Computed values

Formula	Symmetry	Case	Theory	Volume [Å³ per atom]
Ge2ZrTiO6	I4mm	at 15 GPa	DFT-PBEsol	11.6